Simulation summary

formula; case; method; remark; hole barrier height Φh from cubic-phase SiC (HSE06) [eV]
double perovskite Ca2AlTaO6; (001) face, against: SiC; band alignment (HSE06, as a correction to r²SCAN); "from the mean of two faces 1.8 eV apart; about 2.0 eV more on a face of like energy"; -0.10